crystal, space group, system, functional, remark, result
InAuI2, "C2/m, No. 12", -1% uniaxial strain along [100], r2SCAN meta-GGA, -, volume per atom 40 Å³/atom
BaPbBO3Br, "P3, No. 143", -, DFT-LDA, -, Debye temperature Θ_D from the average sound velocity 170.7 K
MgZn2WAs4, "I-42m, No. 121", -, PET-OMat-S (machine-learned potential), -, softest optical mode frequency at q = 0 (negative if unstable) 56.65 cm^-1
BaMg, "Pm-3m, No. 221", -, GGA-PBEsol, without LO-TO splitting, top zone-centre optical mode 158 cm^-1